Computed values

hydroxylated α-Al2O3(0001), with 15.3 bridging OH per nm², C atom (bonded to 3 H and Ga) of intact adsorbed GaMe, coverage 0.73 per nm² by PBEsol ΔSCF on r2SCAN+rVV10 geometries (remark: its lab check passed, but had no case like this) => core-level C 1s binding energy (from the vacuum level of the adsorbate-free surface, calibrated to one measured line) 287.85 eV
bare (-111) surface of monoclinic HfO2, C atom (in C9H17HfN2; bonded to 3 H and N; one of 4 alike) of the adsorbed product of the step HfCp(NMe2)3 → Hf(C5H5)(NMe2)2* + NMe2*, surface coverage 0.76 nm⁻² by HSE06 ΔSCF on r2SCAN+rVV10 geometries (remark: its lab check passed, but had no case like this; the product may have lower forms) => core-level C 1s binding energy (from the vacuum level of the adsorbate-free surface, calibrated to one measured line) 290.80 eV
Si(100)-(2×1), with one H on each dimer atom, C atom (in C3H8N; bonded to 3 H and N) of the adsorbed product of the step Si-H* + Hf(NEtMe)4 → Si-NEtMe* + HfH(NEtMe)3, coverage 0.85 per nm² by HSE06 ΔSCF on r2SCAN+rVV10 geometries (remark: the product may have lower forms) => core-level C 1s binding energy (from the vacuum level of the adsorbate-free surface, calibrated to one measured line) 290.20 eV
bare a-InGaZnO4, C atom (bonded to 2 H, C and Al; C-C 1.54 Å, C-Al 1.95 Å) of intact adsorbed AlEt3, surface coverage 0.86 nm⁻² by HSE06 ΔSCF on r2SCAN+rVV10 geometries (remark: its lab check passed, but had no case like this; one small patch, and a learned potential made the glass; at best metastable, as a reacted form is lower) => core-level C 1s binding energy (from the vacuum level of the adsorbate-free surface, calibrated to one measured line) 288.94 eV
α-cristobalite SiO2(101) with 4.9 single silanols per nm², C atom (in a molecule with no bond to the surface; bonded to 2 H and 2 C; C-C 1.53 Å) of intact adsorbed BuPO3H2, coverage 0.61 per nm² by PBEsol ΔSCF on r2SCAN+rVV10 geometries (remark: its lab check passed, but had no case like this) => core-level C 1s binding energy (from the vacuum level of the adsorbate-free surface, calibrated to one measured line) 290.68 eV
Ru(0001) (clean surface), C atom (bonded to 3 H and N; C-N 1.44 Å; one of 4 alike) of intact adsorbed Sn(NMe2)4, surface coverage 0.99 nm⁻² by RPBE ΔSCF on r2SCAN+rVV10 geometries (remark: its lab check passed, but had no case like this; partly dissociated, with a bond stretched by over 18%; at best metastable, as a reacted form is lower) => core-level C 1s binding energy (from the Fermi level, calibrated to one measured line) 284.76 eV
NiSi(010) (clean surface, Pnma indexing, b = shortest axis), C atom (bonded to 3 H and N; one of 6 alike) of intact adsorbed SiH(NMe2)3, surface coverage 0.89 nm⁻² by RPBE ΔSCF on r2SCAN+rVV10 geometries (remark: its lab check passed, but had no case like this; the thin slab distorts; the surface is metastable, as it has a lower form; at best metastable, as a reacted form is lower; the hole is probably overscreened in this small cell; a charge-transfer final state, so the main line may lie higher) => core-level C 1s binding energy (from the Fermi level, calibrated to one measured line) 286.57 eV
bare TiN(100) surface, C atom (in C5H2F5O2; bonded to 2 F and C) of reacted hexafluoroacetylacetone (enol) (split into C5H2F5O2 (on Ti) and F (on Ti)), surface coverage 0.86 nm⁻² by RPBE ΔSCF on r2SCAN+rVV10 geometries (remark: its lab check passed, but had no case like this; other products may be lower) => core-level C 1s binding energy (from the Fermi level, calibrated to one measured line) 288.52 eV
Mo(110) (clean surface), C atom (in C4F4; bonded to C and F, and to 3 Mo of the surface) of reacted hexafluorobutadiene (split into C4F4 (on Mo) and 2 × F (on Mo)), surface coverage 0.89 nm⁻² by RPBE ΔSCF on r2SCAN+rVV10 geometries (remark: its lab check passed, but had no case like this; other products may be lower) => core-level C 1s binding energy (from the Fermi level, calibrated to one measured line) 285.28 eV
buckled-dimer Si0.5Ge0.5(100)p(2×2) surface without adsorbates, C atom (in C4H12NSi; bonded to 3 H and Si; one of 2 alike) of reacted SiMe2(NMe2)2 (split into C4H12NSi (on Ge and Si) and C2H6N (on Si)), surface coverage 0.82 nm⁻² by r2SCAN ΔSCF on r2SCAN+rVV10 geometries (remark: its lab check passed, but had no case like this; one random arrangement of the alloy; other products may be lower) => core-level C 1s binding energy (from the vacuum level of the adsorbate-free surface, calibrated to one measured line) 289.74 eV
bare Rh(111), C atom (bonded to 3 C and Ru; C-C 1.43 to 1.49 Å, C-Ru 2.21 Å) of intact adsorbed Ru(EtCp)2, coverage 1.01 per nm² by r2SCAN ΔSCF on r2SCAN+rVV10 geometries (remark: its lab check passed, but had no case like this; partly dissociated, with a bond stretched by over 18%) => core-level C 1s binding energy (from the Fermi level, calibrated to one measured line) 284.70 eV
W(110) (clean surface), C atom (bonded to O, and to 4 W of the surface) of intact adsorbed CO, surface coverage 0.88 nm⁻² by r2SCAN ΔSCF on r2SCAN+rVV10 geometries (remark: its lab check passed, but had no case like this) => core-level C 1s binding energy (from the Fermi level, calibrated to one measured line) 284.69 eV
bare RuAl(110) surface, C atom (bonded to H and 2 C, and to Ru of the surface; one of 2 alike) of intact adsorbed Pt(MeCp)Me3, surface coverage 1.00 nm⁻² by r2SCAN ΔSCF on r2SCAN+rVV10 geometries (remark: its lab check passed, but had no case like this; partly dissociated, with a bond stretched by over 18%; at best metastable, as a reacted form is lower) => core-level C 1s binding energy (from the Fermi level, calibrated to one measured line) 283.75 eV
Ir(111) (clean surface), C atom (bonded to H, 2 C and Zr; one of 5 alike) of intact adsorbed ZrCp(NMe2)3, surface coverage 0.98 nm⁻² by RPBE ΔSCF on r2SCAN+rVV10 geometries (remark: its lab check passed, but had no case like this; at best metastable, as a reacted form is lower; the hole is probably overscreened in this small cell; a charge-transfer final state, so the main line may lie higher) => core-level C 1s binding energy (from the Fermi level, calibrated to one measured line) 284.93 eV
bare AlN(10-10), C atom (bonded to 3 H and N; one of 2 alike) of intact adsorbed SiMe3(NMe2), coverage 1.08 per nm² by r2SCAN ΔSCF on r2SCAN+rVV10 geometries (remark: its lab check passed, but had no case like this; at best metastable, as a reacted form is lower) => core-level C 1s binding energy (from the vacuum level of the adsorbate-free surface, calibrated to one measured line) 290.95 eV
gaseous (benzene)(1,3-cyclohexadiene)ruthenium (Ru(C6H6)(chd)), C atom (bonded to H, 2 C and Ru; C-C 1.41 to 1.42 Å, C-Ru 2.24 Å; one of 6 alike), one molecule in free space by RPBE ΔSCF on r2SCAN+rVV10 geometries (remark: its lab check passed, but lacked some of these elements) => core-level C 1s binding energy (from the vacuum level, calibrated to one measured line) 290.18 eV, core-level C 1s binding-energy shift (relative to C bonded to 4 H in gaseous CH4) -0.66 eV
adsorbate-free Ge(100) with buckled Ge-Ge dimers in a p(2×2) arrangement, C atom (in C6H18HfN3; bonded to 3 H and N; one of 6 alike) of the adsorbed product of the step Hf(NMe2)4 → Hf(NMe2)3* + NMe2*, surface coverage 0.78 nm⁻² by HSE06 ΔSCF on r2SCAN+rVV10 geometries (remark: its lab check passed, but had no case like this; the product may have lower forms) => core-level C 1s binding energy (from the vacuum level of the adsorbate-free surface, calibrated to one measured line) 290.63 eV